[r²SCAN] ZrVC2 [R-3m], neutral vacant C site (Va_{C}): formation energy of a vacancy of the most electronegative species = -0.16 eV, M_tot(with vacancy) − M_tot(pristine) = 0.00 μ_B
[r²SCAN] (001) TiNi2Pt10Zn3 surface [P4/mmm]: specific surface energy = 2.06 J/m2